First-principles data

Calculations on GeSe2 (P42/nmc) with DFT-r2SCAN yield an E_form of -0.28 eV per atom. Experimentally, GeSe2 (phase not stated) has a formation enthalpy of -93.2 kJ/mol (single crystal, 298.15 K, mean of two discrepant calorimetric methods, uncertainty 12 kJ/mol, fluorine combustion).
With DFT-PBEsol, we obtain for Mo2Co3Si (P63/mmc) an E_form of -0.37 eV per atom.
With r²SCAN+rVV10, we obtain for monoclinic GaZn8LiSe2S8 (P2_1, no. 4) an E_form of -0.97 eV per atom.
Calculations on tetragonal Cu17NiP9 (I-4m2, no. 119) with DFT-r2SCAN yield an E_form of -0.14 eV per atom.
Calculations on monoclinic HgZnS2HCl (P2_1/m, no. 11) with HSE06+D3 yield an E_form of -0.60 eV per atom.
With vdW-DF3-opt2, we obtain for Ba2ZrSe4 (I4/mmm) an E_form of -1.80 eV per atom.
With DFT-HSE06, we obtain for monoclinic Al2Ca2S5 (C2/c, no. 15) an E_form of -1.66 eV per atom.
With r²SCAN+rVV10, we obtain for monoclinic VSbO5 (P2_1/m, no. 11) an E_form of -1.89 eV per atom.